Computed values

Compound & Case & Functional & Remark & Result \\
\hline
As dangling bond, one As, one Ga and one In backbond, near the Al$_2$O$_3$/In$_{0.5}$Ga$_{0.5}$As(001) interface with As-terminated In$_{0.5}$Ga$_{0.5}$As & 1.4 Å into the In0.5Ga0.5As from interface 2, the lower As-terminated (001) face of In0.5Ga0.5As against Al2O3, total charge 0, reaction: As-H → H in one of that atom's back bonds & HISS & one path at one site in one model; the bonds that change differ from those named; the reactants have a lower arrangement; not checked against measurements & forward activation energy 0.83 eV; energy difference between final and initial states, E$_f$ − E$_i$ -0.84 eV \\
Si DB (SiO2≡Si•) near the SiO$_2$/strained Si$_{0.75}$Ge$_{0.25}$(110) interface (Si$_{0.75}$Ge$_{0.25}$ lattice-matched to Si) & 1.4 Å into the amorphous SiO2 from interface 1, total charge 0, reaction: Si-H + HCl → Si-Cl + H2 & r²SCAN+rVV10 & one path at one site in one model; not checked against measurements & forward activation energy 1.27 eV \\
regular Si-O bond in the near-interface region of SiO$_2$ on the polar surfaces of the 4H polytype of SiC (model 3) & 0.2 Å into the amorphous SiO2 from interface 1, the Si face, (0001), of 4H-SiC against SiO2, total charge 0, reaction: Si-O + HF → Si-F + H-O & HSE06 & one path at one site in one model; not checked against measurements & forward activation energy 0.79 eV; reverse barrier 1.61 eV; energy difference between final and initial states, E$_f$ − E$_i$ -0.82 eV \\
a Ge dangling bond (backed by three Ge) near the interface of GeO2 on Ge(110) & 0.9 Å into the Ge from interface 1, total charge 0, reaction: Ge• + H2 → Ge-H + H & r²SCAN+rVV10 & one path at one site in one model; the released atom ends up bonded, not free; may include a change elsewhere in the stack; not checked against measurements & forward activation energy 0.77 eV; reverse barrier 0.64 eV; energy difference between final and initial states, E$_f$ − E$_i$ 0.12 eV \\
near-interface O vacancy in interface model 3 of SiO$_2$ on Si(001) & 0.9 Å into the Si from interface 1, total charge 0, reaction: Si-Si + H2O → Si-OH + H-Si & r²SCAN+rVV10 & one path at one site in one model; the bonds that change differ from those named; the reactants have a lower arrangement; not checked against measurements & forward activation energy 0.34 eV; energy difference between final and initial states, E$_f$ − E$_i$ -1.09 eV \\
As dangling bond backed by two Ga and one As, near the Al$_2$O$_3$/As-terminated GaAs(001) interface & 1.2 Å into the GaAs from interface 1, the upper As-terminated (001) face of GaAs against Al2O3, total charge 0, reaction: As-H → bare As + H in a nearby bond & HSE06 & one path at one site in one model; the bonds that change differ from those named; an end point may not be fully relaxed; the climb out of an intermediate well exceeds this barrier; more than one step, with one saddle converged; not checked against measurements & forward activation energy 1.13 eV \\
Si₂Ge≡Ge• centre near the SiO$_2$/relaxed Si$_{0.5}$Ge$_{0.5}$(001) interface & 1.4 Å into the Si0.5Ge0.5 from interface 1, total charge 0, reaction: Ge-F + H2O → Ge-OH + HF & r²SCAN+rVV10 & one path at one site in one model; not checked against measurements & forward activation energy 0.99 eV; reverse barrier 0.79 eV; energy difference between final and initial states, E$_f$ − E$_i$ 0.20 eV \\
threefold-coordinated Ge atom bonded to two Ge and one O, close to the Al$_2$O$_3$/Ge(001) interface & 0.3 Å into the Ge from interface 2, the lower (001) face of Ge against Al2O3, total charge 0, reaction: Ge-H + HF → Ge-F + H2 & HSE06 & one path at one site in one model; the reactants have a lower arrangement; not checked against measurements & forward activation energy 1.39 eV \\
regular Si-N bond in the near-interface region of Si$_3$N$_4$ on the polar surfaces of Al$_{0.25}$Ga$_{0.75}$N & 1.1 Å into the amorphous Si3N4 from interface 2, the N face, (000-1), of Al0.25Ga0.75N against Si3N4, total charge 0, reaction: Si-N + H2 → Si-H + H-N & RPBE & one path at one site in one model; the bonds that change differ from those named; not checked against measurements & forward activation energy 2.51 eV; reverse barrier 2.07 eV; energy difference between final and initial states, E$_f$ − E$_i$ 0.44 eV \\
Ge dangling bond with three Ge back-bonds in the near-interface region of Ge(001) covered by SiO$_2$ & 1.1 Å into the Ge from interface 2, total charge 0, reaction: Ge• + H2O → Ge-OH + H & RPBE & one path at one site in one model; the released atom ends up bonded, not free; a higher saddle may be missing; not checked against measurements & forward activation energy 2.04 eV; reverse barrier 0.64 eV \\
a Ge dangling bond (backed by three Ge) near the interface of HfO2 on Ge(001) & 0.7 Å into the Ge from interface 2, the lower (001) face of Ge against HfO2, total charge 0, reaction: Ge-H + H′2 → Ge-H′ + HH′ & r²SCAN+rVV10 & one path at one site in one model; an end point may not be fully relaxed; more than one step, with one saddle converged; the path dips below its start; not checked against measurements & forward activation energy 1.18 eV \\
regular Si-O bond near the interface of HfO2/nitrided SiO2 on Si(001) & 1.4 Å into the amorphous SiO2 from interface 2, the first interface of SiO2 with HfO2, total charge 0, reaction: Si-O + H2O → Si-OH + H-O & HISS & one path at one site in one model; the reactants have a lower arrangement; not checked against measurements & forward activation energy 1.05 eV; energy difference between final and initial states, E$_f$ − E$_i$ 0.67 eV \\
a regular Si-O bond near the interface of amorphous SiO2 on β-Ga2O3(-201) & 1.7 Å into the amorphous SiO2 from interface 1, total charge 0, reaction: Si-O + a free H atom → Si• + H-O & HSE06 & one path at one site in one model; the bonds that change differ from those named; an end point may not be fully relaxed; a higher saddle may be missing; more than one step, with one saddle converged; the path dips below its start; the reactants have a lower arrangement; not checked against measurements & forward activation energy 0.79 eV \\
•Ga≡N3 defect near the interface of SiO$_2$ on polar-face Al$_{0.25}$Ga$_{0.75}$N & 0.6 Å into the Al0.25Ga0.75N from interface 1, the metal face, (0001), of Al0.25Ga0.75N against SiO2, total charge 0, reaction: among the atoms of Ga-H + NH3, a step that breaks Ga-H, Ga-O and N-H and forms Al-N, Al-H, Ga-O and H-H & r2SCAN & one path at one site in one model; a more direct path may be much lower; the H2 is bound to the site; not checked against measurements & forward activation energy 1.92 eV; reverse barrier 0.77 eV \\
O vacancy in the interfacial region of orthorhombic HfO$_2$(100) on amorphous SiO$_2$ & 5.8 Å into the orthorhombic HfO2 from interface 1, total charge 0, reaction: among the atoms of the O vacancy + H2, a step that breaks Hf-H and forms Hf-H and Hf-H & r²SCAN+rVV10 & one path at one site in one model; a more direct path may be much lower; the start was held apart, and is no minimum; a doubtful saddle; no saddle lies above both ends; not checked against measurements & forward activation energy 0.00 eV \\